| Formula | Space group | Case | Theory | Result |
|---|---|---|---|---|
| AsP$_3$ | Cm | nanosheet, 4 layers | r²SCAN+D3(BJ) | average nearest-neighbor distance 2.274 angstrom; height difference Δz between the highest and lowest atoms 15.19 angstrom; average spacing between adjacent layers 4.619 angstrom |
| Fe$_3$GaSn$_2$ | P6/mmm | neutral Sn on the Ga site, 36-atom cell, from the pure elements | PET-OMat-S+D3(BJ) (machine-learned potential) | formation enthalpy 0.18 eV |
| Zr$_2$PdGe$_2$ (100) surface | P4/mbm | 13.2 Å film | LDA | computed VBM–CBM gap 0.00 eV |
| In$_5$Al | Cmmm | neutral vacant In site (site 1 of 3), 36-atom cell | PBEsol | DOS within ~0.4 eV of E$_F$ 0.469 states/eV per atom |